r²SCAN run on Ba3Ni17Ga10 [R-3m] finished: computed E_gap = 0.00 eV
r²SCAN run on MnFeCo2 [No. 123] finished: average vacancy-set energy = 2.30 eV
HSEsol run on Ba24In15AsP32 [No. 1] finished: formation energy per atom = -0.94 eV atom⁻¹
r²SCAN run on Fe2Pd7 [No. 12], (010)-oriented surface finished: work function φ = 4.69 eV
r2SCAN+rVV10, against HSE06's band edges run on Cu2CdSnTe2Se2 [No. 42], hydrogen at an interstitial site finished: formation energy of H_i⁺ at the VBM = 1.26 eV
r²SCAN run on TaGeSi [P4/nmm] finished: shear modulus G = 121 GPa, E = 294 GPa
r2SCAN+rVV10 run on CuHg2AlTe4 [No. 82], (101)-oriented surface finished: E_surf = 0.46 J m⁻²
r²SCAN run on Ca3Ni20As6 [No. 225] finished: atomic volume = 13.2 Å3/atom
r²SCAN run on Ni16Ge15Te [No. 6] finished: formation energy per atom = -0.19 eV atom⁻¹
r2SCAN+rVV10 run on (As4S5)(S8)3 [No. 1] finished: bulk elastic modulus = 10 GPa
DD-r2SCANH with spin-orbit coupling run on beta-silver gallium oxide finished: DD-r2SCANH minimum direct gap minus fundamental gap = 0.04 eV
r²SCAN run on Fe3Co3B2Te [No. 132] finished: total magnetic moment per atom = 1.33 Bohr magnetons per atom
r²SCAN run on K3Cr2V2F13 [I4/mmm] finished: shear modulus G = 42 GPa, E = 106 GPa
r2SCAN+rVV10 run on Na4Sn3GeP4 [P3m1] finished: bulk elastic modulus = 38 GPa
r2SCAN+rVV10 run on Mg2SnSiP4 [No. 82] finished: shear modulus G = 33 GPa, E = 85 GPa
r2SCAN+rVV10 run on Zn4In3Ga3As6Te4 [No. 1] finished: bulk elastic modulus = 60 GPa
r²SCAN run on K3Bi2V3O12 [C2/c], (010) surface finished: E_surf = 0.39 J m⁻²
r2SCAN+U run on FeCrO3 [No. 155] finished: overpotential for the oxygen evolution reaction (OER) = 1.10 V, ΔG_O* − ΔG_OH* = 2.33 eV, OH* binding free energy ΔG_OH = 1.18 eV
r2SCAN+rVV10 run on PtZn2Ga [No. 123] finished: density = 11.60 g/cm3, decomposition energy (negative if stable) = 135 meV per atom, E_coh = 3.46 eV atom⁻¹, D(EF) = 0.24 per eV per atom
r²SCAN run on Sc2Hf2ZrCoNi4Sn5 [No. 5] finished: formation energy per atom = -0.62 eV atom⁻¹
r²SCAN run on Ag2BeSiTe4 [I-4] finished: shear modulus G = 20 GPa, E = 53 GPa
derived from HSE06, and from the study of doping limits (r2SCAN+rVV10, against HSE06's band edges) run on CsAlSb4Si2Se12 [No. 112] finished: width of the Fermi-level window between the doping limits = 1.04 eV
r²SCAN run on Sc8Ti7N14 [R-3m] finished: total magnetic moment per atom = 0.00 Bohr magnetons per atom
r²SCAN run on LuZr2TaPbC3 [No. 187] finished: bulk elastic modulus = 159 GPa